r2SCAN + spin-orbit coupling gives p-type carriers in monoclinic Y₅ScN₆ (C2/m, No. 12) (remark: The undoped crystal's own electrons and holes change the coefficient by 10 μV/K or more up to 10¹⁸ per cm³ at 600 K and up to 10¹⁹ at 900 K, and the second set's often at heavier doping and lower temperature too. Those values, of which some even have their sign reversed, hang on the gap, and on giving electrons and holes the same relaxation time. r2SCAN usually makes a gap too narrow. HSE06 gives these bands a gap of 1.05 eV) a highest power factor over relaxation time (with a coefficient of at least 100 microvolt per K, 600 K) of 36 ×10¹⁰ W/(m K² s).